formula, case, functional, remark, ¹¹⁵In nuclear quadrupole coupling constant (C_Q) [MHz]
InGaZnO4 quenched into the amorphous state at 270 K ps⁻¹, "In atom (bonded to 5 O at 2.02 to 2.31 Å), non-defective cell, melt-quench realization 5", LAK on r²SCAN geometries, "such values missed their lab check, which had only other elements; a learned potential made the glass", 277